DFT results

formula & symmetry & theory & shear modulus [GPa] & E [GPa] & Poisson ratio & volumetric mass density [g/cm³] & bulk modulus under hydrostatic loading [GPa] & A^U \\
\hline
Sc2Ta3C4 & C2/m & DFT-r2SCAN & 150 & 364 & 0.22 & 9.83 & 213 & 0.12 \\
RbLiS & P4/nmm & DFT-r2SCAN & 16.3 & 40.8 & 0.25 & 2.93 & 27.1 & 0.58 \\